Simulation summary

Q: What does PBEsol give for LiNbO3-type zinc tin trioxide?
A: The hole eff. mass (directional harmonic avg.) is 2.191 m_0, the arithmetic mean of the Voigt and Reuss shear moduli is 77.97 GPa, the isotropic Young's modulus in the Voigt–Reuss–Hill (VRH) scheme is 205.2 GPa, the C11 is 317.1 GPa, the C12 is 151.9 GPa and the C13 is 124.4 GPa.

Task: estimate the PBEsol result for MgPb7Se8 in C2/m.
Answer: hole eff. mass (directional harmonic avg.) 0.240 m_0

Task: estimate the HLE17 result for In2Ga2TeSe2S in Pm.
Answer: hole eff. mass (directional harmonic avg.) 0.365 m_0

Q: What does r2SCAN+rVV10 give for MnPd2O6 in P-31m?
A: The hole eff. mass (directional harmonic avg.) is 3.043 m_0 and the highest spin magnetic moment among all atomic sites is 2.683 μ_B.

Task: estimate the r2SCAN+rVV10 result for Y2Ag2S2TeSe in P1.
Answer: hole eff. mass (directional harmonic avg.) 0.468 m_0

Task: estimate the PBEsol result for YNbO4 (yttrium orthoniobate) in I41/amd.
Answer: hole eff. mass (directional harmonic avg.) 1.493 m_0

Task: estimate the HSE06+D3 result for Sn3S5Se in Cm (remark: doubtful).
Answer: hole eff. mass (directional harmonic avg.) 0.592 m_0

Q: What does PBEsol give for Al2SiO5 in Cmcm?
A: The hole eff. mass (directional harmonic avg.) is 2.132 m_0.

Task: estimate the LDA result for W2AlInO8 in P-3m1.
Answer: hole eff. mass (directional harmonic avg.) 2.507 m_0

Task: estimate the MS1 result for Zn2AlGa3Se4S4 in P222 (remark: doubtful).
Answer: hole eff. mass (directional harmonic avg.) 0.852 m_0

Q: What does optPBE-vdW give for Ba4SbI5 in C2/m?
A: The hole eff. mass (directional harmonic avg.) is 0.726 m_0.

Task: estimate the rVV10 result for an ultrathin sheet of Ge2PtS2Te2 in C2/m (1 layer).
Answer: hole eff. mass (directional harmonic avg.) 0.572 m_0